Computed values

Ga2GeSi2Te3 (space group R3m) was studied in HSE, where its computed lowest direct bandgap equals 1.17 eV and its computed band-gap energy (incl. SOC) equals 0.52 eV.
InSi$_2$Sb (space group Pc) was studied in r²SCAN+rVV10, where its atomic volume equals 28 Å³/atom.